DFT results

formula	space group	system	method	remark	result
Ni$_{3}$ZnAs$_{2}$	P6/mmm	-	r2SCAN	-	shear modulus 46 GPa; Young's modulus 125 GPa
CoPb	P4/nmm	-	r2SCAN	-	density 10.53 g/cm³; energy above competing phases 49 meV/atom; cohesive energy 3.72 eV/atom; states at Fermi level 0.58 per eV per atom
Hf$_{4}$Nb$_{2}$Fe$_{7}$	R$\bar{3}$m	-	r2SCAN	-	density 10.78 g/cm³; energy above competing phases 61 meV/atom; cohesive energy 5.61 eV/atom; states at Fermi level 0.56 per eV per atom
BaYGe$_{2}$	C2/m	-	r2SCAN	-	theoretical band gap 0.00 eV
ErNi2ScO5	#2	-	HSE06	4f moments left out	magnetic moment 0.00 μB per atom
CsSi	I41/acd	-	r2SCAN	-	density 3.54 g/cm³; energy above competing phases 13 meV/atom; cohesive energy 2.83 eV/atom
ZrWS5	Cmcm	-	r2SCAN+rVV10	-	magnetic moment 0.00 μB per atom
Y2MnBBi	P2/c	-	r2SCAN+rVV10	-	density 6.98 g/cm³; energy above competing phases 69 meV/atom; cohesive energy 4.82 eV/atom; states at Fermi level 0.46 per eV per atom
Cu4Ti3O8	P2/c	(001) surface	r2SCAN	-	surface energy 0.68 J/m²
Sr$_{3}$ZnTcO$_{6}$	R$\bar{3}$c	-	r2SCAN	-	largest atomic moment 1.66 μB; magnetisation 0.00 T; lead of parallel spins over the best other order -29 meV per magnetic atom
Mo$_{4}$Fe$_{3}$Si$_{5}$	Amm2	spin-paired calculation	r2SCAN	-	shear modulus 144 GPa; Young's modulus 367 GPa
MgSnO	P3m1	-	r2SCAN+rVV10	-	volume 15.6 Å³ per atom
Cu$_{2}$Ni$_{3}$S$_{4}$	I$\bar{4}$2d	-	r2SCAN+rVV10	-	formation energy -0.33 eV per atom
Rh2WSn	Pmmn	-	r2SCAN	-	volume 15.7 Å³ per atom
MoNi$_{4}$P	Pnma	-	r2SCAN	-	volume 11.3 Å³ per atom
In$_{2}$CrTe$_{6}$	P$\bar{3}$m1	-	r2SCAN+rVV10	-	largest atomic moment 3.56 μB; magnetisation 0.16 T; size of the spin polarisation at Fermi level 9 %; lead of parallel spins over the best other order 16 meV per magnetic atom
Ba$_{3}$In$_{4}$O$_{9}$	R32	-	r2SCAN	-	density 6.83 g/cm³; energy above competing phases 18 meV/atom; cohesive energy 4.82 eV/atom
SrLaCuN2	Cmce	-	r2SCAN	-	theoretical least direct gap 0.34 eV
beryllium silicate (Be$_{2}$SiO$_{4}$)	Pmn2$_{1}$	temperature: 300	Boltzmann equation in PET-MAD, on a structure that the potential relaxed and DFT didn't	-	mean lattice thermal conductivity at 300 K by the Boltzmann equation in a learned potential 78.42 W/(m K); lattice thermal conductivity in its best direction at 300 K by the Boltzmann equation in a learned potential 95.15 W/(m K); lattice thermal conductivity in its worst direction at 300 K by the Boltzmann equation in a learned potential 61.04 W/(m K); ratio of the best direction's lattice thermal conductivity to the worst's at 300 K by the Boltzmann equation in a learned potential 1.56; mean lattice thermal conductivity with one isotope of each element at 300 K by the Boltzmann equation in a learned potential 79.29 W/(m K); mean width of the phonons, as a share of their frequency, at 300 K by the Boltzmann equation in a learned potential 0.37 %
Co$_{2}$ZrSe$_{3}$	P2$_{1}$/m	-	r2SCAN+rVV10	-	volume 21.2 Å³ per atom
MoMn3As3	C2/m	-	r2SCAN+rVV10	-	largest atomic moment 3.86 μB; magnetisation 0.00 T; size of the spin polarisation at Fermi level 3 %; lead of parallel spins over the best other order -43 meV per magnetic atom
Ba$_{2}$WS$_{5}$	C2/m	-	r2SCAN	-	formation energy -1.43 eV per atom
Cd$_{17}$Br$_{32}$	R$\bar{3}$	-	HSE06	-	theoretical band gap 0.65 eV
Co5Al	Cmmm	-	r2SCAN with spin-orbit coupling, self-consistent	-	self-consistent anisotropy constant K in r2SCAN 0.32 MJ/m³; self-consistent anisotropy energy per magnetic atom in r2SCAN 0.027 meV
HfMoO5	P21/c	-	r2SCAN+rVV10	-	density 6.96 g/cm³; energy above competing phases 44 meV/atom; cohesive energy 6.66 eV/atom
ZrTaV$_{2}$Se$_{6}$	P2$_{1}$	-	r2SCAN+rVV10	-	magnetic moment 0.00 μB per atom
CaY$_{2}$HfSe$_{6}$	C2/c	-	r2SCAN	-	magnetic moment 0.00 μB per atom
InZrSbO6	P21	-	r2SCAN+rVV10	-	density 6.40 g/cm³; energy above competing phases 27 meV/atom; cohesive energy 5.60 eV/atom
Cu$_{2}$ZnAs$_{2}$	Cmcm	-	r2SCAN+rVV10	-	volume 16.9 Å³ per atom
Ge$_{3}$Si	Pmma	-	r2SCAN	-	volume 22.1 Å³ per atom
ScPdAs	Pnma	-	r2SCAN with spin-orbit coupling	-	inversion energy by r2SCAN (negative if inverted) -0.86 eV
Sn$_{5}$Ge$_{4}$	P$\bar{3}$	-	r2SCAN	-	formation energy 0.08 eV per atom